Formula	Symmetry	System	Functional	Result	experiment
YRu3AlSn	P6_3/mmc	(0001) biaxial strain, ε = +2.4%	r²SCAN	length of lattice vector a 5.716 Å; lattice parameter c 7.939 Å; crystallographic density Dx 7.950 g cm⁻³; mean nearest-neighbor separation 2.701 Å; shortest Y–X distance (X in the first shell) 3.300 Å; first-shell Y bond distance (max.) 3.480 Å	-
TaTiAl10	R-3	(11-20) biaxial strain, ε = -0.5%	r²SCAN	length of lattice vector a 4.974 Å; lattice parameter c 26.46 Å; crystallographic density Dx 4.363 g cm⁻³; mean nearest-neighbor separation 2.729 Å; shortest Ta–X distance (X in the first shell) 2.751 Å; first-shell Ta bond distance (max.) 2.885 Å	-
ordered Zr0.5Ti0.5S2	P2/m	(100) biaxial strain, ε = -1.5%	HSE06+D3	length of lattice vector a 5.933 Å; cell length b 3.477 Å; lattice parameter c 6.024 Å; crystallographic density Dx 3.572 g cm⁻³; mean nearest-neighbor separation 2.436 Å; shortest Ti–X distance (X in the first shell) 2.416 Å	-
Fe3PtNi4	Pmmm	[100] axis strained uniaxially by +1%	GGA-PBEsol	length of lattice vector a 2.580 Å; cell length b 5.037 Å; lattice parameter c 7.065 Å; crystallographic density Dx 10.80 g cm⁻³; mean nearest-neighbor separation 2.485 Å; shortest Ni–X distance (X in the first shell) 2.471 Å	-
1T-SiTe2	-	-	r2SCAN+rVV10	length of lattice vector a 3.784 Å; lattice parameter c 6.766 Å; crystallographic density Dx 5.606 g cm⁻³; mean nearest-neighbor separation 2.714 Å; shortest distance between silicon and a neighbouring atom 2.714 Å	SiTe2 (phase not stated): density = 4.39 g/cm³
beta-Co	-	-	GGA-PBEsol	length of lattice vector a 3.464 Å; crystallographic density Dx 9.418 g cm⁻³; mean nearest-neighbor separation 2.449 Å	a = 3.545 Å (α, fcc, above 422 C), density = 8.8 g/cm³ (fcc, 298 K)
Ca2BiI	R-3m	P2/m order with 50% unlike pairs	r²SCAN	length of lattice vector a 4.671 Å; lattice parameter c 22.94 Å; crystallographic density Dx 4.793 g cm⁻³; mean nearest-neighbor separation 3.225 Å	-
Sr2Pt3AuGa4	P-4m2	(001) biaxial strain, ε = +1%	r²SCAN	length of lattice vector a 4.524 Å; lattice parameter c 9.931 Å; crystallographic density Dx 10.10 g cm⁻³; mean nearest-neighbor separation 2.700 Å; shortest Pt–X distance (X in the first shell) 2.502 Å; first-shell Pt bond distance (max.) 2.582 Å	-
Ga5Al2P4Sb3	R3m	(10-10) biaxial strain, ε = +1.2%	r²SCAN	length of lattice vector a 4.060 Å; lattice parameter c 70.98 Å; crystallographic density Dx 4.342 g cm⁻³; mean nearest-neighbor separation 2.448 Å; shortest Sb–X distance (X in the first shell) 2.581 Å; first-shell Sb bond distance (max.) 2.684 Å	-
Sr2TaNO3	Immm	+3% biaxial strain in the (001) plane	HSE	length of lattice vector a 4.124 Å; cell length b 4.175 Å; lattice parameter c 12.43 Å; crystallographic density Dx 6.491 g cm⁻³; mean nearest-neighbor separation 2.146 Å; shortest N–X distance (X in the first shell) 2.087 Å	-
Ga2Sn4BiAs	Aem2	+2.4% biaxial strain in the (001) plane	r²SCAN	length of lattice vector a 9.170 Å; cell length b 9.118 Å; lattice parameter c 12.34 Å; crystallographic density Dx 5.784 g cm⁻³; mean nearest-neighbor separation 2.714 Å; shortest Ga–X distance (X in the first shell) 2.651 Å	-
Ta2Pd4Au3	C2/m	-	GGA-PBEsol	length of lattice vector a 8.844 Å; cell length b 3.916 Å; lattice parameter c 8.544 Å; crystallographic density Dx 16.24 g cm⁻³; mean nearest-neighbor separation 2.766 Å; conventional unit cell angle β 107.7 °	-